Ge (Fd-3m) doped with 1.56 at.% substitutional Be (6.8×10²⁰ cm⁻³) (neutral dopants in a periodic supercell, undoped r2SCAN lattice parameters, without SOC, CBM taken at L) was studied in TASK on r²SCAN geometries (remark: the same calculation in HSE06 missed its lab check; the band edge that is followed isn't the host's outermost in this method), where its theoretical doped-minus-undoped band gap difference using the host-like band edges equals -0.048 eV.
Within LAK on r²SCAN geometries, an O atom (bonded to 4 Zn; 2.95 Å from the defect) at an O vacancy holding one H (charge +1; as H on metal; the missing O was bonded to 1 In and 3 Zn; nearest metals Zn at 2.0 Å, Zn at 2.2 Å, In at 2.6 Å, Zn at 2.7 Å and Zn at 3.2 Å) in amorphous In-Zn oxide (In:Zn = 1:5) (remark: such values missed their lab check; a learned potential made the glass) is found to have a ¹⁷O C_Q of -0.84 MHz.
Within RPBE//rev-vdW-DF2, the reaction SiH2I2* → SiHI2* + H* on Si-terminated IrSi(011) (axes b < a < c) precovered with 2.5 CH2CHCH2 per nm² (A = 1.57 nm²) is found to have an E_a,app (from the gas-phase reactant) of 1.12 eV.
Within r²SCAN, As on Ga's site next to B on Ga's site in zinc-blende GaAs [F-43m] (charge +1, Cs symmetry, atom: the defect's B, with 4 As as neighbours) is found to have a largest principal self-force constant with all other atoms frozen of 9.54 eV/Å², an intermediate principal value of the onsite force-constant tensor Φ_ii (all other atoms clamped) of 9.40 eV/Å² and a smallest eigenvalue of the on-site force-constant matrix with all other atoms held fixed of 9.10 eV/Å².